DFT results

We ran GGA-PBE on Ag7Tl3Te4 (Pm) and found that its ρ is 8.29 g/cm³, its E<sub>coh</sub> is 2.46 eV/atom and its density of states at the Fermi level is 0.04 per eV per atom.
We ran r2SCAN+rVV10 on LiOsO<sub>4</sub> (C2/m, monoclinic) and found that its ρ is 6.99 g/cm³ and its E<sub>coh</sub> is 4.94 eV/atom.
We ran HSE on β-Ag2Te (P21/c) and found that its ρ is 8.13 g/cm³. As measured, Ag2Te (P21/c) has a density of 8.35 g/cm³ (hessite, orthorhombic, calculated from X-ray cell).
When Na<sub>3</sub>Fe<sub>4</sub>S<sub>6</sub> (Cm, monoclinic) is calculated with r²SCAN, the ρ is 2.90 g/cm³, the E<sub>coh</sub> is 3.86 eV/atom and the density of states at the Fermi level is 0.633 per eV per atom.
When Au2InGaSe4 (I222) is calculated with r2SCAN+rVV10, the ρ is 7.37 g/cm³, the energy above the convex hull of competing phases is 11 meV per atom and the E<sub>coh</sub> is 3.46 eV/atom.
When Th2CoAuPb2 (I-42d) is calculated with r²SCAN, the ρ is 12.06 g/cm³ and the E<sub>coh</sub> is 4.77 eV/atom.
When NiTiO3 (P1) is calculated with r2SCAN+U, the ρ is 4.96 g/cm³ and the energy above the convex hull of competing phases is 52 meV per atom. When NiTiO3 (R-3) is measured, the density is 5.08 g/cm³.
When Rb<sub>2</sub>S (P4<sub>2</sub>/mnm, tetragonal) is calculated with r2SCAN+rVV10, the ρ is 2.43 g/cm³ and the E<sub>coh</sub> is 2.67 eV/atom. As measured, Rb2S (Fm-3m) has a density of 2.91 g/cm³ (293 K). As measured, Rb2S (antifluorite, Fm-3m) has a cohesive energy of 189 kcal/mol.
When FeRu(BO<sub>3</sub>)<sub>2</sub> (P-1, triclinic) is calculated with r2SCAN+U, the ρ is 4.88 g/cm³ and the energy above the convex hull of competing phases is 54 meV per atom.
We ran r²SCAN on ZnS<sub>2</sub>O<sub>7</sub> (P2<sub>1</sub>/c, monoclinic) and found that its ρ is 2.76 g/cm³, its energy above the convex hull of competing phases is 14 meV per atom and its E<sub>coh</sub> is 4.15 eV/atom.
We ran r²SCAN on Cs<sub>2</sub>KAlF<sub>6</sub> (P1, triclinic) and found that its ρ is 4.07 g/cm³ and its E<sub>coh</sub> is 4.52 eV/atom.
We ran r2SCAN+U+rVV10 on rock-salt CoO and found that its ρ is 6.50 g/cm³ and its energy above the convex hull of competing phases is -85 meV per atom. When it is measured, the density is 6.4 g/cm³ (CoO(I), NaCl structure).
When Rb<sub>2</sub>MgF<sub>4</sub> (Fd-3m, cubic) is calculated with r²SCAN, the ρ is 3.32 g/cm³, the energy above the convex hull of competing phases is 169 meV per atom and the E<sub>coh</sub> is 4.16 eV/atom.
When ScTiPt2 (Fm-3m) is calculated with GGA-PBE, the ρ is 11.78 g/cm³, the energy above the convex hull of competing phases is 105 meV per atom, the E<sub>coh</sub> is 6.09 eV/atom and the density of states at the Fermi level is 1.12 per eV per atom.
We ran r²SCAN on LiLa<sub>2</sub>Sb<sub>4</sub> (P-4m2, tetragonal) and found that its ρ is 6.41 g/cm³, its energy above the convex hull of competing phases is 107 meV per atom, its E<sub>coh</sub> is 3.75 eV/atom and its density of states at the Fermi level is 0.45 per eV per atom.
When ZrMoI<sub>2</sub>Br<sub>4</sub> (C2/m, monoclinic) is calculated with r2SCAN+U, the ρ is 4.43 g/cm³ and the energy above the convex hull of competing phases is 64 meV per atom.